crystal, space group, theory, remark, enthalpy of mixing ΔH_mix with respect to pure R-3m antimony and R-3m arsenic [meV per atom]
Sb3As5, "R3m, no. 160", revPBE, doubtful: it includes the strain energy of another functional's geometry, 4.595
SbAs, "R3m, no. 160", AM05, doubtful: the cell and its end members may not have kept one structure, -12.28
SbAs3, "R-3m, no. 166", DFT-r2SCAN, doubtful: it includes the strain energy of another functional's geometry, 7.908
Sb3As, "R-3m, no. 166", WC, doubtful: it includes the strain energy of another functional's geometry, 26.75